Calculated properties

r²SCAN with the gap of HSE06, with independent particles run on orthorhombic Ba2 O3 Pt1 [Immm, #71], gap: HSE06, wavelength: 193, period: 100, width: 30, height: 150 finished: n (film, λ = 193 nm) = 2.33, film extinction coefficient at 193 nm = 1.06
anisotropic Eliashberg theory in r²SCAN run on Hf2TlC MAX phase finished: T_c (anisotropic Eliashberg, r2SCAN) = 0.0 K